{"formula": "clean (110) surface of GaAs", "case": "surface As atom (bonded to H and 3 Ga; 0.4 Å below the adsorbate-free surface's top heavy atom) beside the adsorbed product of the step H2S → SH* + H* (H2S dissociates at a bond to H), adsorption density 0.74 nm⁻²", "xc": "r2SCAN on r2SCAN+rVV10 geometries", "remark": "the product may have lower forms", "atoms-in-molecules (AIM) charge on As in the ground state [e]": -0.28, "atoms-in-molecules (AIM) charge on As with the core vacancy present and its charge counted [e]": -0.37}